First-principles data

Calculations on conduction electrons in silver metaborate (AgBO2) [I-42d] with HSE06 + spin-orbit coupling yield a Seebeck coefficient at 300 K (doping 1e+18 per cm³) of -401 μV/K, a Seebeck coefficient at 300 K (doping 1e+19 per cm³) of -210 μV/K and a Seebeck coefficient at 300 K (doping 1e+20 per cm³) of -66 μV/K.

Calculations on free holes in rubidium disilicate (Rb2Si2O5) [C2/c] with HSE06 + spin-orbit coupling (remark: The holes are so heavy that they may hop rather than move in bands, which the calculation assumes) yield a Seebeck coefficient at 300 K (doping 1e+18 per cm³) of 707 μV/K, a Seebeck coefficient at 300 K (doping 1e+19 per cm³) of 508 μV/K, a Seebeck coefficient at 300 K (doping 1e+20 per cm³) of 310 μV/K and a Seebeck coefficient at 300 K (doping 1e+21 per cm³) of 115 μV/K.